1. AlNi$_{8}$ (space group I4/mmm): r2SCAN magnetic moment 0.43 μB per atom
2. brucite-type H$_{2}$CoO$_{2}$: r2SCAN+rVV10+SOC magnetic moment 0.60 μB per atom
3. Mn$_{2}$YSi$_{2}$ (space group I4/mmm), (100) surface, slab thickness = 5.8 Å: PBEsol magnetic moment 0.79 μB per atom
4. AuCrTe2 (space group R-3m), (10-10) surface, 10.3 Å film: HSE06 magnetic moment 0.77 μB per atom
5. Al$_{3}$Fe$_{4}$, thin (001)-oriented layer, approximately 10 Å thick, {100} in cubic notation: r2SCAN magnetic moment 1.32 μB per atom
6. MnInScSe$_{3}$ (space group Cmcm), (110) surface, slab thickness = 7.4 Å: PBEsol (remark: not the ground state) magnetic moment 0.80 μB per atom
7. Ni$_{3}$PtFe$_{3}$Mn (space group Cm): HSE06 (remark: not the ground state) magnetic moment 2.01 μB per atom
8. Co$_{3}$Fe (space group I4/mmm), (100) surface, slab thickness = 7.0 Å: LDA magnetic moment 1.88 μB per atom
9. NiCo$_{3}$ (space group R$\bar{3}$m), (11$\bar{2}$0) surface, slab thickness = 6.1 Å: HSE03 magnetic moment 1.67 μB per atom
10. Cu$_{4}$PtCo (space group P$\bar{3}$m1): optPBE-vdW magnetic moment 0.25 μB per atom
11. double perovskite TiNiLa$_{2}$O$_{6}$, (010) surface, slab thickness = 5.5 Å: HSE06 magnetic moment 0.20 μB per atom
12. IrFe$_{4}$, thin (110)-oriented layer, around 9 Å thick, {310} surface in the parent cubic setting, substitutional Mn on the outermost Fe sites: PBEsol magnetic moment 2.32 μB per atom
13. UNI (space group P4/nmm), atomically thin sheet, 1-layer: r2SCAN+D3(BJ) magnetic moment 0.67 μB per atom
14. VCr8 (space group I4/mmm), (100) surface, 4.2 Å film: PBEsol (remark: doubtful) magnetic moment 1.10 μB per atom
15. Ni$_{5}$Ge (space group Cmmm), (010) surface, slab thickness = 15.5 Å: HSE06 (remark: doubtful: the cells may be in different spin or electronic states, so their differences needn't come from the stated change) magnetic moment 0.47 μB per atom
16. Fe$_{10}$Si (space group C2/m): HSE12 magnetic moment 2.55 μB per atom
17. PdFeYSi$_{2}$ (space group I$\bar{4}$m2), (100) surface, slab thickness = 11.8 Å: HISS magnetic moment 0.49 μB per atom
18. Ni$_{4}$Pd (space group C2/m), (100) surface, slab thickness = 3.6 Å: LDA magnetic moment 0.65 μB per atom
19. NpOSe (space group P4/nmm): r2SCAN magnetic moment 1.00 μB per atom
20. Al$_{2}$FeLiO$_{6}$ (space group C2/m), (010) surface, slab thickness = 4.2 Å: HSE06 (remark: not the ground state) magnetic moment 0.30 μB per atom
21. Co$_{11}$Si$_{5}$ (space group Pm$\bar{3}$m): PBEsol magnetic moment 0.69 μB per atom
22. AlCu$_{3}$Ti$_{2}$ (space group P6$_{3}$/mmc): r2SCAN+D3(BJ) magnetic moment 0.51 μB per atom
23. Ni$_{5}$Pd (space group P$\bar{6}$m2), (11$\bar{2}$0) surface, slab thickness = 5.1 Å: vdW-DF-C09 magnetic moment 0.64 μB per atom
24. Gd2B3C2 (space group Cmmm): PBEsol+SOC magnetic moment 2.01 μB per atom
25. Co$_{3}$FeN (space group R$\bar{3}$m): N12 magnetic moment 1.45 μB per atom
26. Zn$_{2}$RuTi$_{3}$, thin (101)-oriented layer, around 9 Å thick, {310} surface in the parent cubic setting, substitutional Hf on the outermost Ti sites: HSE06 magnetic moment 0.16 μB per atom
27. Ru$_{5}$W, thin (10$\bar{1}$0)-oriented layer, film thickness ca. 8 Å, Miller–Bravais indices {11-20} in the hexagonal parent, Co substitution at the outermost Ru positions: r2SCAN magnetic moment 0.71 μB per atom
28. ReLi$_{2}$Br$_{6}$ (space group P$\bar{3}$1m), atomically thin sheet, 1-layer: HISS (remark: not the ground state) magnetic moment 0.33 μB per atom
29. Mn$_{2}$TaB$_{4}$ (space group Immm): r2SCAN magnetic moment 0.63 μB per atom
30. Sn$_{2}$V, thin (0001)-oriented layer, around 7 Å in thickness: r2SCAN magnetic moment 0.95 μB per atom
31. BiRuPb$_{2}$O$_{6}$, thin (001)-oriented layer, approximately 8 Å thick, indexed in the ordered unit cell, with Sr on the outermost Pb sites: HSE06 magnetic moment 0.30 μB per atom
32. Ni$_{2}$PtCo$_{2}$, thin (10$\bar{1}$1)-oriented layer, approximately 9 Å thick, indexed in the ordered unit cell, with Fe on the outermost Co sites: r2SCAN magnetic moment 1.25 μB per atom